ωB97M-V//r2SCAN+rVV10 predicts that an inhibitor layer of ethanol (bound by EtOH + OH* → C2H5O* + H2O) on amorphous HfO2 with 6.7 OH per nm² (1.19 nm² cell) (remark: r2SCAN+rVV10 missed its lab check on layers' densities and losses; one patch of a glass that a learned potential made) has a differential reaction energy per molecule between coverages of 0 and 0.8 nm⁻² of -0.15 eV, a differential reaction energy per molecule between coverages of 0.8 and 1.7 nm⁻² of -0.25 eV, a differential reaction energy per molecule between coverages of 1.7 and 2.5 nm⁻² of -0.17 eV, a differential reaction energy per molecule between coverages of 2.5 and 3.3 nm⁻² of -0.19 eV, a differential reaction energy per molecule between coverages of 3.3 and 4.2 nm⁻² of -0.14 eV and a differential reaction energy per molecule between coverages of 4.2 and 5 nm⁻² of -0.17 eV.